| Formula | System | Theory | Remark | Result |
|---|---|---|---|---|
| initially clean Rh(100) after adsorption of 13.9 Cl atoms per nm² | 1.15 nm² cell | r2SCAN+rVV10 | a rebuilt layer, which a real surface needn't reach; its electronic state is in doubt; r2SCAN+rVV10's magnetism here may be an artefact; this method missed its lab check on level shifts | work function 6.92 eV; change in work function from the unmodified surface 1.71 eV |
| pristine NiSi(010) in the Pnma setting with b as the smallest lattice parameter | N atom (bonded to 2 C and W, and to Si of the surface; one of 2 alike) of intact adsorbed W(NtBu)2(NMe2)2, coverage 0.44 per nm² | RPBE ΔSCF on r2SCAN+rVV10 geometries | not checked against measurements; the thin slab distorts; the surface is metastable, as it has a lower form; partly dissociated, with a bond stretched by over 18% | core-level N 1s binding-energy shift (relative to N bonded to 2 C and W in gaseous W(NtBu)2(NMe2)2, after adding the adsorbate-free surface's work function) 0.46 eV |